Calculated properties

[r2SCAN+rVV10] Ag2SrO2 [I41/amd]: cell volume per atom = 16.3 Å3/atom
[r2SCAN+U+rVV10] CoI4Rb2 [P2_1/m]: maximum local magnetic moment = 2.58 μ_B, μ_0M_s = 0.00 T, energy change from FM to the most stable non-FM ordering = -3 meV per magnetic atom
[DD-r2SCANH with spin-orbit coupling] RbF·H2O [Pnma]: theoretical energy band gap = 11.05 eV
[r2SCAN+rVV10] CsNO3Si2 [P6_322]: net magnetization = 0.00 Bohr magnetons per atom
[HSEsol] ordered BeSe0.5S0.5 [Pna2_1]: theoretical minimum direct band gap = 4.33 eV, calculated density = 3.48 g cm⁻³, energy above the convex hull of competing phases = 15 meV atom⁻¹
[r2SCAN+U] Mn3NaO6Sb [C2]: theoretical energy band gap = 1.40 eV
[PBE0] AgAlF6Tl2 [Fm-3m]: net magnetization = 0.00 Bohr magnetons per atom
[PBE] F6Li2Mo [P4_2/mnm]: net magnetization = 0.22 Bohr magnetons per atom
[HSE06] spinel Fe2O4Zn: lowering of the HSE06 energy gap when all spins are set parallel = 0.41 eV, HSE06 band gap in the ferromagnetic state = 2.43 eV
[r2SCAN+U+rVV10] I4MnTl2 [Cmmm]: net magnetization = 0.00 Bohr magnetons per atom
[DD-r2SCANH with spin-orbit coupling] Po4TaTl3 [I-43m]: Eg^dir − Eg (DD-r2SCANH) = 0.11 eV
[HSE06] BiCaK [P4/nmm]: theoretical minimum direct band gap = 1.53 eV, calculated density = 3.88 g cm⁻³
[r2SCAN] Ca2Pt2Zn [C2/c]: cell volume per atom = 21.1 Å3/atom
[PBE] B7O9F3 [R3]: formation energy = -2.46 eV atom⁻¹
[r2SCAN] Sr2CrMoO6 [Fm-3m]: net magnetization = 0.20 Bohr magnetons per atom
[r2SCAN+U] Mn9O8Cl2 [C2/m]: theoretical energy band gap = 2.18 eV
[r2SCAN+rVV10] CaF4O4P2 [C2/c]: calculated density = 2.87 g cm⁻³, energy above the convex hull of competing phases = -2 meV atom⁻¹, cohesive energy per atom = 5.14 eV atom⁻¹
[r2SCAN] Au2CaSi2Sr [P-3m1]: modulus of rigidity = 34 GPa, E = 88 GPa
[r2SCAN+rVV10] Br4CsNbO [C2]: formation energy = -1.73 eV atom⁻¹
[r2SCAN] AsLiMn [P4_222]: calculated density = 4.22 g cm⁻³, energy above the convex hull of competing phases = 31 meV atom⁻¹, cohesive energy per atom = 3.24 eV atom⁻¹; vs experiment: AsLiMn (LiMnP type, P4/nmm): density 4.02 g/cm³ (measured density)
[r2SCAN+rVV10] KO3V [P2_1]: calculated density = 2.97 g cm⁻³, energy above the convex hull of competing phases = 36 meV atom⁻¹, cohesive energy per atom = 5.41 eV atom⁻¹; vs experiment: KO3V (orthorhombic, Pbcm): density 2.9 g/cm³ (directly measured)
[r2SCAN] GdNi9Si4 [I4/mcm] (remark: the magnetic order is undecided): net magnetization = 0.52 Bohr magnetons per atom
[PBE] GdNiZn [Pnma]: calculated density = 8.52 g cm⁻³, energy above the convex hull of competing phases = -20 meV atom⁻¹, cohesive energy per atom = 3.62 eV atom⁻¹, D(EF) = 0.74 per eV per atom
[r2SCAN+rVV10] NiTe [R-3m]: theoretical energy band gap = 0.00 eV